3R-S2Ta was studied in HSE06+D3(BJ), where its calculated band gap Eg equals 0.0 eV.
CdInZr6 (Pm-3) (1 + 1 superlattice) was studied in revTPSS (remark: doubtful: it includes the strain energy of another functional's geometry), where its formation energy equals -0.2 eV/atom.
FeMnSiV (F-43m) (1 + 1 superlattice) was studied in HSE03 (remark: not the ground state; doubtful), where its D(E) averaged from about 0.4 eV below to about 0.4 eV above EF equals 0.526 states/eV per atom, its spin polarization around the Fermi energy equals -38.68 % and its maximum spin magnetic moment on a single atom equals 3.573 Bohr magnetons.
Br3I3Rb2Zr (R3m) (1 + 1 superlattice) was studied in r2SCAN, where its atomic volume equals 40 Å³/atom.
Within PBEsol, CuHfPdRu (P4/mmm) (2 + 2 superlattice) is found to have an atomic volume of 15 Å³/atom.
AgCuCdSnSe2S2 (C2) (1 + 1 superlattice) was studied in MS2 (remark: doubtful: it includes the strain energy of another functional's geometry), where its formation energy equals -0.3 eV/atom.
AlCuPd2 (Pmma) (2 + 2 superlattice) was studied in SevenNet-0 (machine-learned potential), where its atomic volume equals 14 Å³/atom.
Fe2GaGe (Fm-3m) was studied in r2SCAN, where its net magnetization equals 0.8 Bohr magnetons per atom.